Calculated properties

Calculations on polar Pca2₁ ZrO$_{2}$ with cation-site fractions of 6.25% Sr and 6.25% W (unstressed, disorder represented by a single Zr$_{28}$Sr$_{2}$W$_{2}$O$_{64}$ quasirandom cell) with r²SCAN+rVV10 yield a Z*(Sr), mean of 2.64 e, a Z*(Zr), mean of 5.40 e, a Z*(W), mean of 6.73 e and a Z*(O), mean of -2.66 e.